We ran B2GP-PLYP-D3(BJ)//ωB97X-D3(BJ) on the gas-phase dissociative electron attachment e⁻ + SiMe2(NC4H8) → SiMe2⁻ + NC4H8 (ligand: pyrrolidino) (remark: not checked against measurements) and found that its thermochemical threshold at 0 K is 2.54 eV.
We ran B2GP-PLYP-D3(BJ)//ωB97X-D3(BJ) on dissociative ionization of gaseous AlH3(OH2) to AlH3⁺ + H2O + 2e⁻ by electron impact (remark: not checked against measurements) and found that its thermochemical threshold at 0 K is 11.05 eV.
When the gas-phase ion-pair formation e⁻ + Sn(NMe2)4 → Sn(NMe2)3⁺ + NMe2⁻ + e⁻ is calculated with B2GP-PLYP-D3(BJ)//ωB97X-D3(BJ) (remark: not checked against measurements), the thermochemical threshold at 0 K is 8.16 eV.
We ran r2SCAN-D4//ωB97X-D3(BJ) on the gas-phase ion-pair formation e⁻ + CoOCl2 → CoOCl⁺ + Cl⁻ + e⁻ (remark: not checked against measurements; a ground state's spin is unsure) and found that its thermochemical threshold at 0 K is 9.41 eV.